Simulation summary

Compound; Symmetry; System; Functional; Remark; Result; lab value
Sc2InGa3N6; Pm; biaxially strained by +0.75% in the (010) plane; PBEsol; -; computed Eg 0.30 eV; -
Ti3GeO8; Pm; -2% axial strain in the [010] direction; PBEsol; -; "maximum first-shell bond length around germanium 1.887 angstrom; mean transverse strain ε_trans 0.325 %"; -
ZrIr4Ag; F-43m; -; LDA; -; V/N 15.9 Å³/atom; -
Hf4Mo2BN; P-3m1; -; revPBE; doubtful: it includes the strain energy of another functional's geometry; E_form -0.29 eV/atom; -
HfCoB; P-62m; -; PBEsol; -; computed Eg 0.00 eV; -
ordered InSb0.25As0.75; P-43m; -; PBE; -; "calculated Vickers hardness (empirical relation) 3.437 GPa; polycrystalline P-wave velocity 3.815 km s⁻¹; vt (polycrystal) 2.078 km s⁻¹; Debye temperature (elastic) 218.0 K"; -
ordered In0.5Ga0.5Te; P-6m2; -; PBEsol+D3; -; V/N 32.0 Å³/atom; -
ordered Hf0.25Zr0.75O2; Pmm2; biaxially strained by +2.4% in the (100) plane; PBE; -; conduction-band effective mass 0.88 m_e; -
PdN6H12O4; C2/m; biaxially strained by +1.2% in the (001) plane; rev-vdW-DF2; -; V/N 8.9 Å³/atom; -
Bi2Te; P-3m1; -; GFN1-xTB (tight binding); -; V/N 31.5 Å³/atom; -
ordered Mn2In0.5Al0.5C; P-6m2; -; PBE; -; magnetic moment per atom 0.97 Bohr magnetons per atom; -
zinc-blende InP; F-43m; -; HSE06+D3(BJ); -; computed Eg 1.21 eV; band gap 1.35 eV (300 K)
ZrMoO5; Pm; biaxially strained by -0.5% in the (010) plane; revPBE; doubtful: the k-points may have missed a band edge, or a crossing of bands; conduction-band effective mass 0.81 m_e; -
ZnN2H4S; P2_1; -; LDA; doubtful: it includes the strain energy of another functional's geometry; E_form -0.51 eV/atom; -
InGaNSb; Pm; -; PBEsol; -; mean density of states in a window of roughly ±0.2 eV centred on EF 0.209 states/eV per atom; -
ordered In0.2Ga0.6Al0.2Sb; Imm2; biaxially strained by +2.4% in the (001) plane; PBE; -; "lattice constant a 4.576 angstrom; unit-cell parameter b 4.578 angstrom; length of lattice vector c 30.66 angstrom; crystal density 4.963 g cm⁻³; avg. NN distance rNN 2.742 angstrom; minimum first-shell distance around In 2.850 angstrom"; -
ordered Si0.5Ge0.5; P-6m2; biaxially strained by -0.5% in the (10-10) plane; Tersoff (force field); -; "strain energy per atom 0.627 meV atom⁻¹; mean in-plane normal stress in the tension-positive convention -0.949 GPa"; -
ordered Sc0.75Al0.25N; R-3m; -; SevenNet-0 (machine-learned potential); -; V/N 10.7 Å³/atom; -
ordered Ga0.2Al0.8P0.8As0.2; R3m; under 2 GPa pressure; HSE06+D3(BJ); -; computed Eg 2.03 eV; -
GaAlO3; R3; using the InAlO3 cell parameters; PBEsol; doubtful: the result may have an error that comes from the set-up or the analysis; average first-shell bond length around the Ga site 2.059 angstrom; -
Sr2ScNbO6; P4/mmm; -; HSE06; -; computed Eg^dir 2.141 eV; -
ordered W0.5Mo0.5SSe; P-6m2; biaxially strained by -4.5% in the (0001) plane; PBE+D3(BJ); -; "strain energy per atom 67.41 meV atom⁻¹; mean in-plane normal stress in the tension-positive convention -13.92 GPa"; -
molybdenum monophosphide (MoP); P6_3/mmc; initially wurtzite; PET-OMat-S (machine-learned potential); -; E_form -0.09 eV/atom; -
Ga2B4N3P3; Cm; -; r2SCAN; -; mean density of states in a window of roughly ±0.4 eV centred on EF 0.071 states/eV per atom; -